DFT results

## Si, interstitial Co paired with a substitutional C dopant, charge 0, spin 1/2, about C2v symmetry, nucleus: Si with 4 Si at 2.36 to 2.44 Å, 4.7 Å from the atom with the most spin, mean of 2 alike
PBEsol on HSE06 geometries results
site spin magnetisation (Voronoi-cell integration): 0.000 electrons